{"formula": "MgCp2 adsorbed on amorphous SiO2 with 4.1 Si-CH3 per nm²", "case": "not dissociated, surface concentration 0.69E14 cm-2", "xc": "r2SCAN+rVV10", "remark": "one small patch, and a learned potential made the glass", "distortion energy of the surface on adsorption [eV]": 0.04, "deformation energy of the adsorbate [eV]": 0.03, "interaction energy (E_int) of the distorted fragments, adsorbate and surface [eV]": -0.57, "non-local dispersion part of the adsorption energy [eV]": -0.44}